Formula & Symmetry & Case & Functional & Result \\
\hline
RuCuGa4 intermetallic & Pmmm & +1.5% biaxial strain in the (001) plane & MACE-MPA-0 (machine-learned potential) & strain energy per atom 3.082 meV per atom; mean in-plane normal stress in the tension-positive convention 2.013 GPa \\
SiO2 & P213 & -2.4% uniaxial strain along [110] & PBEsol & strain energy per atom 2.180 meV per atom; applied uniaxial stress (σ > 0 for tension) -1.403 GPa \\
ordered Mg0.5Zn0.5O & P3m1 & +2.4% biaxial strain in the (0001) plane & PBE & strain energy per atom 8.100 meV per atom; mean in-plane normal stress in the tension-positive convention 4.250 GPa \\
Si3Sb4 & P63/m & -3% uniaxial strain along [1-100] & PET-OMAD-S (machine-learned potential) & strain energy per atom 2.166 meV per atom; applied uniaxial stress (σ > 0 for tension) -0.773 GPa \\
BiSbTe3 & Pmc21 & +1.6% biaxial strain in the (001) plane, other dimensions held & PET-OMAD-S+D3(BJ) (machine-learned potential) & strain energy per atom 4.419 meV per atom; mean in-plane normal stress in the tension-positive convention 1.405 GPa \\
wurtzite Si0.5Ge0.5 & - & +2% uniaxial strain along [1-100], other dimensions held & GFN1-xTB (tight binding) & strain energy per atom 3.692 meV per atom; applied uniaxial stress (σ > 0 for tension) 2.504 GPa \\
ordered Hf0.25Zr0.75O2 & Amm2 & -2% biaxial strain in the (001) plane & SevenNet-0 (machine-learned potential) & strain energy per atom 14.88 meV per atom; mean in-plane normal stress in the tension-positive convention -10.34 GPa \\
La3NbO7 & Cmcm & +2.4% uniaxial strain along [100], other dimensions held & PET-MAD-S 1.6 (machine-learned potential) & strain energy per atom 6.253 meV per atom; applied uniaxial stress (σ > 0 for tension) 5.574 GPa \\